DFT results

Calculations on orthorhombic Sc2B3C in Imm2, orthorhombic with RPA@r²SCAN yield an energy of formation of -0.79 eV per atom.
With HSE06, we obtain for tetragonal Hf2RhCu in P4/mmm, tetragonal (remark: doubtful: it includes the strain energy of another functional's geometry) an energy of formation of -0.53 eV per atom.
With WC, we obtain for MgCd3SeTe2S in Pm an energy of formation of -0.55 eV per atom.
With optB88-vdW, we obtain for MgCdVO4 in Cm (remark: doubtful: it includes the strain energy of another functional's geometry) an energy of formation of -2.24 eV per atom.
With HSE06, we obtain for BaPb2SrO4 in Cmmm an energy of formation of -1.75 eV per atom.
Calculations on CdZn4Se2Te3 in R3m with r²SCAN yield an energy of formation of -0.65 eV per atom.
Calculations on monoclinic SnZrS2Te2 in Cm, monoclinic with optB88-vdW (remark: doubtful: it includes the strain energy of another functional's geometry) yield an energy of formation of -0.78 eV per atom.
With HSE06, we obtain for hexagonal YMoC2 in P63/mmc, hexagonal an energy of formation of -0.23 eV per atom.
With r²SCAN+D3(BJ)-ATM, we obtain for rhombohedral MgCdZn2Te4 in R3m, rhombohedral an energy of formation of -0.64 eV per atom.
With HSE06, we obtain for triclinic CsMgBeI5 in P1, triclinic an energy of formation of -1.21 eV per atom.
With PET-OMat-S (machine-learned potential), we obtain for monoclinic Lu3Pd6AgAu2 in C2/m, monoclinic an energy of formation of -0.88 eV per atom.
Calculations on ScAuO2 in P63/mmc with N12 yield an energy of formation of -2.16 eV per atom.